First-principles data

TiNi3Ge2 (P63/mmc), Mn substituting for Ti, 1 in 6 / DFT (PBEsol) / average DOS within approximately ±0.4 eV of the Fermi level 0.688 states/eV per atom / spin polarization near the Fermi level -3.51 % / net spin magnetization integrated over the cell 3.393 μ_B / largest local spin magnetic moment μ_spin 3.405 μ_B
ScAu2AgGa2 intermetallic (P-3m1, No. 164), substitutional Hf impurity at the Sc site (Hf_{Sc}), 1 in 6 / r²SCAN+SOC (remark: doubtful: it includes the strain energy of another functional's geometry) / substitution energy 0.9 eV